| Compound | Space group | Functional | Result |
|---|---|---|---|
| MgHg2SeTe2 | P3m1 | DFT (PBE) | elastic constant C44 11.45 GPa; Poisson's ratio (Hill average) 0.344; longitudinal speed of sound in a polycrystal 2.920 km/s; transverse speed of sound in a polycrystal 1.425 km/s; elastic Debye temperature 147.3 K |
| Zr$_6$AlSiC$_4$ | P$\bar{6}$m2 | PET-MAD-S 1.6 (machine-learned potential) | elastic constant C44 109.5 GPa |
| LiMg$_2$Ag | Fm$\bar{3}$m | r²SCAN+D3(BJ) | elastic constant C44 48.85 GPa; Poisson's ratio (Hill average) 0.250; longitudinal speed of sound in a polycrystal 4.938 km/s; transverse speed of sound in a polycrystal 2.850 km/s; elastic Debye temperature 360.7 K |
| ordered Cs$_{0.5}$Li$_{0.5}$BiO$_3$ | R3 | MACE-MPA-0 (machine-learned potential) | elastic constant C44 35.64 GPa; Poisson's ratio (Hill average) 0.183; longitudinal speed of sound in a polycrystal 3.638 km/s; transverse speed of sound in a polycrystal 2.267 km/s; elastic Debye temperature 297.1 K |
| Mn2FePt9 | P4/mmm | SevenNet-0 (machine-learned potential) | elastic constant C44 57.42 GPa |
| PtCuAl$_4$ | P4/mmm | MACE-MPA-0 (machine-learned potential) | elastic constant C44 40.94 GPa; Poisson's ratio (Hill average) 0.330; longitudinal speed of sound in a polycrystal 5.193 km/s; transverse speed of sound in a polycrystal 2.618 km/s; elastic Debye temperature 339.1 K |
| PtCo$_3$Si$_4$ | R3 | PET-OMat-S (machine-learned potential) | elastic constant C44 70.82 GPa |
| RuFeAl$_2$ | P4/mmm | SevenNet-0 (machine-learned potential) | elastic constant C44 97.80 GPa; Poisson's ratio (Hill average) 0.292; longitudinal speed of sound in a polycrystal 5.909 km/s; transverse speed of sound in a polycrystal 3.204 km/s; elastic Debye temperature 454.5 K |
| K$_2$PbSnH$_6$ | P4/mmm | PET-MAD-S 1.6 (machine-learned potential) | elastic constant C44 7.86 GPa; Poisson's ratio (Hill average) 0.269; longitudinal speed of sound in a polycrystal 3.358 km/s; transverse speed of sound in a polycrystal 1.888 km/s; elastic Debye temperature 241.9 K |
| Sc5Ga2N7 | R-3m | PET-OMat-S (machine-learned potential) | elastic constant C44 111.6 GPa; Poisson's ratio (Hill average) 0.235; longitudinal speed of sound in a polycrystal 8.553 km/s; transverse speed of sound in a polycrystal 5.036 km/s; elastic Debye temperature 746.2 K |
| TaSi$_4$C$_5$ | R3m | PET-OMat-S (machine-learned potential) | elastic constant C44 73.11 GPa |
| Hf$_2$N$_2$Se | P$\bar{3}$m1 | SevenNet-0 (machine-learned potential) | elastic constant C44 49.73 GPa; Poisson's ratio (Hill average) 0.354; longitudinal speed of sound in a polycrystal 4.803 km/s; transverse speed of sound in a polycrystal 2.282 km/s; elastic Debye temperature 309.4 K |